First-principles data

Compound	Symmetry	Theory	Result
Ca2NiIrSn2	Ibam	DFT-r2SCAN	bare plasma frequency ω_pl 2.71 eV; r.m.s. Fermi speed 3.30 ×10⁵ m/s; product of electrical resistivity ρ and carrier mean free path λ 23.9 ×10⁻¹⁶ Ω m²; minimum plasma energy ħω_p 2.29 eV; max. plasma freq. 2.91 eV; ρ × λ (best axis) 20.9 ×10⁻¹⁶ Ω m²
monoclinic HfLi2S6Sc2	C2/m	DFT-r2SCAN	m_e* 0.61 m_e